- barium strontium zirconium oxide BaSr₂Zr₃O₉ [P3̄m1], in the BaSr₂Ti₃O₉ lattice: r2SCAN (remark: without LO-TO splitting) top optical phonon 1051 cm-1
- GaS, sheet: PBE electron affinity 3.5 eV
- magnesium tin oxide MgSnO₂ [P4mm]: vdW-DF2 calculated smallest direct gap 2.205 eV
- calcium hafnium oxide Ca₆HfO₈ [Fm3̄m]: PBEsol volume 14 Å³/atom
- CuSO4 [F-43m]: LDA (remark: doubtful: it includes the strain energy of another functional's geometry) energy of formation -1.2 eV/atom; vs experiment: CuSO4 (chalcocyanite, Pnma): formation enthalpy -184.36 kcal/mol
- AgTaO3 [Pm-3m], -2% biaxial strain in the (001) plane: r2SCAN calculated band gap 2.3 eV
- titanium oxide TiO₂ [P6₂22], -2% biaxial strain parallel to (101̄0): GFN1-xTB (tight binding) energy relative to the unstrained cell 3.481 meV/atom, mean in-plane stress, positive in tension -1.632 GPa
- KNaCl2 [P-3m1]: LDA mean electron mass 0.40 m_e